{"compound": "rutile GeO2", "space_group": "P42/mnm", "system": "Os on Ge's site, charge 0, spin 1, about D2h symmetry, nucleus: Ge with 6 O at 1.86 to 1.93 Å, 2.93 Å from the atom with the most spin, mean of 2 alike", "method": "r2SCAN on HSE06 geometries", "C_Q(⁷³Ge) [MHz]": -23.2, "N↑ − N↓ in the atom's Voronoi cell [electrons]": -0.003}